Calculated properties

Crystal & System & Functional & Remark & Result \\
\hline
reaction NH$_{3}$* + F* → NH$_{2}$* + HF* on Rh(111) precovered with 11.9 F per nm² & 1.01 nm² cell & optB88-vdW//rev-vdW-DF2 & the same calculation in rev-vdW-DF2 missed its lab check on clean surfaces' barriers; an adsorbed state may be short-lived; the layer rearranges into a higher form than its reference, and a lower one may exist; the barrier may be too high, as the path starts above the reactants' lowest state; the saddle has no imaginary mode on a rigid slab & reverse activation barrier from the separately adsorbed products 1.59 eV \\
reaction SiH3CH3* → CH3* + SiH3* on Si-terminated CoSi2(111) precovered with 0.7 iPr-dad per nm² & 1.49 nm² cell, iPr-dad: 1,4-diisopropyl-1,4-diazabutadiene & RPBE//rev-vdW-DF2 & - & reverse activation barrier from the separately adsorbed products 2.69 eV; energy of the transition state relative to the gas-phase reactant 2.37 eV \\
decomposition of surface-bound HCOOH to surface-bound HCOO and H on Mo(110) with 4.5 coadsorbed N(CH$_{3}$)$_{2}$ per nm² & 1.12 nm² cell & r²SCAN+rVV10//rev-vdW-DF2 & the same calculation in rev-vdW-DF2 missed its lab check on clean surfaces' barriers; the layer rearranges into a higher form than its reference, and a lower one may exist; an adsorbed state may be short-lived; the barrier may be too high, as the path starts above the reactants' lowest state & reverse activation barrier from the separately adsorbed products 1.91 eV \\
H$_{2}$_ad → 2 H_ad on Ir(211) with a preadsorbed O layer of 9.1 atoms nm⁻² & 1.09 nm² cell & r²SCAN+rVV10//rev-vdW-DF2 & the same calculation in rev-vdW-DF2 missed its lab check on clean surfaces' barriers; the layer rearranges into a lower form than its reference; the layer has a lower arrangement that the search missed; the search may have missed a lower arrangement of the layer; the saddle is mainly another motion than the bond's breaking; the top lies below the separated reactants or products & reverse activation barrier from the separately adsorbed products 1.08 eV \\
surface step Si$_{3}$H$_{8}$* → SiH$_{3}$SiHSiH$_{3}$* + H* on the Ni termination of δ-Ni$_{2}$Si(100) (cell axes b < a < c) covered beforehand with 2.9 CH$_{2}$CHCH$_{2}$ per nm² & 1.05 nm² cell & optB88-vdW//rev-vdW-DF2 & the same calculation in rev-vdW-DF2 missed its lab check on clean surfaces' barriers; the layer rearranges into a higher form than its reference, and a lower one may exist; an adsorbate has partly split; an adsorbed state may be short-lived & reverse activation barrier from the separately adsorbed products 0.33 eV \\
Si$_{3}$H$_{8}$* dissociation to SiH$_{3}$SiH$_{2}$SiH$_{2}$* + H* on the Co/Si termination of CoSi(100), Cp-precovered at 1.9 nm⁻² & 1.56 nm² cell & optB88-vdW//rev-vdW-DF2 & the same calculation in rev-vdW-DF2 missed its lab check on clean surfaces' barriers; an adsorbate has partly split & reverse activation barrier from the separately adsorbed products 0.61 eV \\
reaction SiH$_{3}$CH$_{3}$* → CH$_{3}$* + SiH$_{3}$* on Ni/Si-terminated NiSi(111) precovered with 1.7 CH$_{2}$CHCH$_{2}$ per nm² & 1.16 nm² cell & RPBE//rev-vdW-DF2 & - & reverse activation barrier from the separately adsorbed products 2.37 eV; energy of the transition state relative to the gas-phase reactant 1.52 eV \\
cleavage of SiH$_{2}$Cl$_{2}$* into SiH$_{2}$Cl* + Cl* on a Mo$_{3}$Si(110) slab terminated by Si and pre-covered by 3.7 PF$_{3}$ per nm² & 1.35 nm² cell & r²SCAN+rVV10//rev-vdW-DF2 & the same calculation in rev-vdW-DF2 missed its lab check on clean surfaces' barriers; the layer rearranges into a higher form than its reference, and a lower one may exist & reverse activation barrier from the separately adsorbed products 0.69 eV; energy of the transition state relative to the gas-phase reactant -0.40 eV; energy of the transition state less that on the clean surface, both relative to the gas 0.95 eV \\
dissociation of adsorbed SiH$_{4}$ into SiH$_{3}$* and H* on Si-terminated WSi$_{2}$(112) (tetragonal phase) bearing 4.8 CH$_{3}$ per nm² & 1.24 nm² cell & RPBE//rev-vdW-DF2 & the saddle is mainly another motion than the bond's breaking & reverse activation barrier from the separately adsorbed products 1.02 eV; energy of the transition state relative to the gas-phase reactant 1.50 eV \\
the reaction SiH2Cl2* → SiHCl2* + H* on Si-terminated PtSi(011) (axes b < a < c) precovered with 15.8 Si per nm² & 1.58 nm² cell & rev-vdW-DF2 & this method missed its lab check on clean surfaces' barriers; the surface itself rearranges; the layer rearranges into a higher form than its reference, and a lower one may exist; the layer rearranges into a lower form than its reference; an adsorbed state may be short-lived; the search may have missed a lower arrangement of the layer & reverse activation barrier from the separately adsorbed products 1.76 eV \\